Calculated properties

Crystal; Space group; System; Method; Remark; Result
Mg2SeTe; R3m; -; LAK; -; electron effective mass m* 0.23 mₑ
fcc Al; -; -2.4% isotropic strain within the (110) plane; GGA-PBE; -; "DOS(EF) 0.399 states/eV per atom; mean carrier speed at the Fermi energy 14.72 10⁵ m/s; elastic strain energy 5.374 meV per atom; average in-plane stress (tensile positive) -2.684 GPa"
Ni7Si4; P-6m2, No. 187; -0.5% isotropic strain within the (0001) plane; MACE-MPA-0 (machine-learned potential); -; "elastic strain energy 0.820 meV per atom; average in-plane stress (tensile positive) -2.274 GPa"
Ge5Si7; P3m1, No. 156; uniaxial strain ∥ [1-100]: +1%; PET-OMAD-S (machine-learned potential); -; "elastic strain energy 0.843 meV per atom; uniaxial normal stress (compression negative) 1.259 GPa"
SnPbSSe; -; 2D form, biaxially strained in plane by +0.75%; GGA-PBE; doubtful; electron affinity (EA) 2.88 eV
W3MoSe7Te; Cm; +1.12% shear strain between [001] and [010]; GGA-PBE; -; hole effective mass (harmonic mean over directions) 0.956 mₑ
VSi; F-43m, No. 216; -; GGA-PBE; -; "crystal density 3.089 g/cm3; mean nearest-neighbour distance 2.398 Å; a 5.539 Å; shortest interatomic distance involving V 2.398 Å"
TiSiC2; P3m1, No. 156; -; PET-MAD-S 1.6 (machine-learned potential); without LO-TO splitting; highest-frequency Γ mode without LO–TO splitting 869 1/cm
TlIn2; P6/mmm, No. 191; -; vdW-DF-cx; -; "near-Fermi-level density of states (DOS, window half-width ≈ 0.2 eV) 0.475 states/eV per atom; mean carrier speed at the Fermi energy 10.63 10⁵ m/s"
NbMoGe2Si2; Pm, No. 6; -; GGA-PBE; -; average volume per atom 15.7 Å3/atom
SnO2; I4/m, No. 87; uniaxial strain ∥ [001]: +1.6%; vdW-DF-cx; -; "elastic strain energy 2.641 meV per atom; uniaxial normal stress (compression negative) 3.374 GPa"
Pd2InGe; Pmn21; -; MS2; -; near-Fermi-level density of states (DOS, window half-width ≈ 0.2 eV) 0.312 states/eV per atom
In4TeSeS2; Pm; -1.5% biaxial strain in the (001) plane; HSE06@PBE; -; calculated minimum direct band gap 1.814 eV
Sc2CoNbO6; C2/m, No. 12; -; optB88-vdW; doubtful: it includes the strain energy of another functional's geometry; enthalpy of formation -2.89 eV per atom
TiSi; Cmmm, No. 65; -; r²SCAN; -; "near-Fermi-level density of states (DOS, window half-width ≈ 0.2 eV) 0.519 states/eV per atom; mean carrier speed at the Fermi energy 4.670 10⁵ m/s"
GaGe2SbTe5; P3m1, No. 156; -; rVV10; -; average volume per atom 29.9 Å3/atom